Within HISS, Ca6 S5 Se1 [No. 12] is found to have a computed band gap of 3.8 eV.
Cu3InAl2 [P4/mmm] was studied in PBEsol, where its computed band gap equals 0.0 eV.
Within HSE06, LiNbO3-type ZnSnO3 [R3c] (+1.5% uniaxial strain along [1-100]) is found to have a computed band gap of 3.1 eV. As measured, unstrained ZnSnO3 (R3c) has a band gap of 3.4 eV.
Within r²SCAN, Ge2 Si1 Sn1 [No. 160] (at a pressure of 2 GPa) (remark: doubtful: the gap is so narrow that the bands may be crossed or inverted) is found to have a computed band gap of 0.0 eV.
Within HSE06, Zr2TiC3 [Immm] is found to have a computed band gap of 0.0 eV.
Ag1 Ba1 Ge1 Mg2 [No. 107] was studied in HSE06, where its computed band gap equals 0.0 eV.
Ti3C2Ge [P63/mmc] (+0.8% biaxial strain in the (0001) plane) was studied in HSE06, where its computed band gap equals 0.0 eV. In the lab, unstrained Ti3C2Ge (MAX phase, P63/mmc) shows a band gap of 0 eV (a metal, no gap).
Within N12, C2 Ge3 Si3 [No. 25] (at a pressure of 1.5 GPa) is found to have a computed band gap of 0.0 eV.
SrInP [P3m1] (on the lattice of SrInAs) was studied in PBEsol, where its computed band gap equals 0.5 eV.
B1 W2 [No. 140] (+4.5% [100] uniaxial strain) was studied in HSE06, where its computed band gap equals 0.0 eV. In experiments on unstrained B1 W2 (I4/mcm), the band gap is 0 eV (a metal, no gap).
Within r²SCAN+D3(BJ), Ba2SrRuO6 [I4/m] (-1.5% biaxial strain in the (001) plane) (remark: not the ground state) is found to have a computed band gap of 0.0 eV.
Lu1 Na1 S2 [No. 166] (under biaxial strain of +1.5% in the (0001) plane) was studied in HSE06, where its computed band gap equals 3.4 eV.
titanite-type CaGe₂O₅ [No. 15] (-2% [010] uniaxial strain) was studied in RS-DDH, where its computed band gap equals 5.8 eV.
Within revTPSS, Co1 Mn2 Sn1 [No. 216] (-2.4% [111] uniaxial strain) is found to have a computed band gap of 0.0 eV.
Within optB86b-vdW, At2 Cs1 Fr1 [No. 123] is found to have a computed band gap of 2.8 eV.
Hf2Mn3Ir [R-3m] was studied in HSE06 (remark: not the ground state), where its computed band gap equals 0.0 eV.